According to DFT-LDA, a Sb_Ge center (site 1 of 12) in Ge6Si in P1 (substitution level 1/24) (remark: doubtful) has a substitution energy of 0.94 eV.